DFT results

RhCu2Al3 (P-3m1), (11-20) surface, 4.2 Å film by HSE06 hybrid DFT → calculated electronic band gap 0.00 eV
trigonal Au7 In6 Sb2(10-10) slab (P-3m1, no. 164), 7.9 Å thick film by HSE06 hybrid DFT → density of electronic states g(E) within roughly 0.2 eV on either side of the Fermi level 0.260 states/eV per atom
Ba2SnTe3 (P-3m1), neutral Te vacancy (next to 6 Ba), 24-atom cell, from the pure elements by DFT (PBEsol) → energy of formation 3.91 eV
tetragonal ordered Cd0.2Zn0.8O (I-4m2, no. 119), substitutional Cu impurity at the Cd site, 1 in every 5 substituted by r2SCAN meta-GGA → total spin moment ms of the cell 1 Bohr magnetons, max. atomic spin moment ms 0.601 Bohr magnetons
Cd6Zn2SSe7 (P3m1), neutral S interstitial, 48-atom cell, from the pure elements by MACE-MPA-0+D3(BJ) (machine-learned potential) → energy of formation 0.67 eV
tetragonal Co1 Cu1 Ti6(100) slab (I4/mmm, no. 139), 8.4 Å thick film by r2SCAN meta-GGA → density of electronic states g(E) within roughly 0.2 eV on either side of the Fermi level 1.192 states/eV per atom
orthorhombic B2 Fe2 Os1 Zr1 (Cmmm, no. 65) by MACE-MPA-0 (machine-learned potential) → θD^el 535.7 K
HfZrTa2Si2, (100) film, about 8 Å thick by vdW-DF-cx → calculated electronic band gap 0.00 eV